DFT results

DFT (PBEsol) gives Zr4Co3NiSi4 (Pm) (+0.75% shear strain between [010] and [001]) an electronic density of states near the Fermi level (within about 0.4 eV) of 0.705 states/eV per atom, a ΔE vs. the undeformed cell of 0.319 meV per atom and a τ_shear of 0.939 GPa.
r2SCAN meta-GGA predicts that Pb3S2Te3Zn2 (Imm2) has a crystal density of 5.865 g/cm³, a mean distance to the closest neighbouring atom of 2.719 Å, a lattice parameter a of 4.409 Å, a b lattice parameter of 4.415 Å, a c lattice constant of 34.89 Å and a mean Pb-site bond distance (CN = 4) of 3.026 Å.
DFT (PBEsol) predicts that HfPt6Y (P4/mmm) has an E_f of -1.06 eV/atom.
GW (G0W0 from r2SCAN) gives carbonyl sulfide (R3m) (at 2 GPa) a calculated VBM–CBM gap of 8.02 eV.
PBEsol+SOC gives CoCuTi2 (P4/mmm) a net magnetization of 0.12 Bohr magnetons per atom.
TPSS predicts that AuIn2Ni3 (P6/mmm) has an E_f of 0.01 eV/atom.
r2SCAN meta-GGA predicts that HgInLaS3 (Cmcm) (+1% uniaxial strain along [100], other dimensions held) has a hole conductivity effective mass (directional harmonic mean) of 0.502 m_e, a ΔE vs. the undeformed cell of 0.295 meV per atom and a uniaxial stress σ (positive in tension) of 0.406 GPa.
r2SCAN+D3(BJ) predicts that Zr4V5 (I4/mmm) (on the lattice of Ta4V5) (remark: doubtful: the cells may be in different spin or electronic states, so their differences needn't come from the stated change) has an electronic density of states near the Fermi level (within about 0.2 eV) of 1.308 states/eV per atom.
OFR2 gives Au6Mn5 (Immm) an electronic density of states near the Fermi level (within about 0.4 eV) of 0.483 states/eV per atom, a spin polarisation near the Fermi level of 1.46 % and a largest local magnetic moment (spin contribution) of 3.913 Bohr magnetons.
r2SCAN meta-GGA gives CuInSn (R-3m) a volume of 21.4 Å³/atom.
MACE-MPA-0 (machine-learned potential) predicts that Co11Hf9 (I4/m) has a bulk modulus B0 of 153 GPa.
DFT (PBEsol) gives CoHO3Sr2 (Immm) a calculated VBM–CBM gap of 0.00 eV.